First-principles data

formula  case  theory  remark  result
threefold-coordinated In atom (two P neighbors, one O neighbor, one dangling bond) near the Al2O3/In-terminated InP(001) interface  0.4 Å below interface 1 on the InP side, top Al2O3/cation-terminated InP(001) interface  DFT-HSE06  one site in one model; one charge is only metastable; this method failed its lab check on Si and SiC  (0/-1) charge transition level above the VBM of InP 1.44 eV; CTL (0/-1) depth below the InP CBM -0.12 eV; (0/-1) charge transition level above the VBM of amorphous Al2O3 3.16 eV; E_CBM(a-Al2O3) − ε(0/-1) 2.28 eV
methylated a-SiO2 slab modeling SiOCH, bearing 2.8 Si-CH3 groups and 1.4 OH groups per nm²  reaction Hthd → thd* + H* (by O-H scission, opening one of the surface's Si-O bonds; Hthd = 2,2,6,6-tetramethyl-3,5-heptanedione (enol)), 1.45 nm² supercell  rev-vdW-DF2//r2SCAN+rVV10  r2SCAN+rVV10 missed its lab check on barriers; one patch of a glass that a learned potential made; the slab may have a lower form  reaction barrier from the adsorbed state 1.89 eV; transition-state energy referenced to the reactants at infinite separation 0.89 eV